Computed values

YNb₂Ru₃ intermetallic (P4/mmm, tetragonal) / DFT-r2SCAN / magnetic moment: 0.0 μB per atom